First-principles data

Task: estimate the r2SCAN on r2SCAN+rVV10 geometries result for a surface Hf atom (bonded to 6 O; 0.9 Å below the adsorbate-free surface's top heavy atom) beside reacted SiMe3(NHSiMe3) (split into C3H10NSi (on Hf) and C3H9Si (on O)) on bare monoclinic-phase HfO2 (001) substrate (coverage 0.95 × 10¹⁴ cm⁻²) (remark: the surface is metastable, as it has a lower form; other products may be lower).
Answer: ground-state Bader charge of Hf 2.63 e and Hf Bader charge (core-hole state, incl. hole charge) 2.77 e